First-principles data

According to HSE06, SrHfN2 (space group I41/amd) has a net moment of 0.0 μB per atom.
According to r²SCAN, the rubidium copper fluoride RbCuF3 (space group #140) has a spin polarisation of a current along its best direction of 0.0 %, a largest altermagnetic splitting of 0.00 eV, a mean altermagnetic splitting of 0.000 eV and a lead of the best altermagnetic order over the best other of -18.9 meV per magnetic atom.
At the r²SCAN level, tetragonal LaSeF shows a density of 6.35 g/cm³, an energy above competing phases of 8 meV/atom and a cohesive energy of 5.78 eV/atom.
According to r²SCAN, Be2Th3Si2C (space group #166) has a volume of 19 Å³ per atom.
At the r²SCAN+U level, the sodium iron rhodium oxide NaFeRhO4 (space group #7) shows a net moment of 0.0 μB per atom.
At the r²SCAN+rVV10 level, HfOCl2 (space group P21/m) shows an energy of formation of -2.7 eV per atom.
According to r²SCAN+rVV10, the silver copper chloride AgCuCl2 (space group #160) has an energy of formation of -0.6 eV per atom.
According to r²SCAN, YSb2O4Cl (space group P4/mmm) has a net moment of 0.0 μB per atom.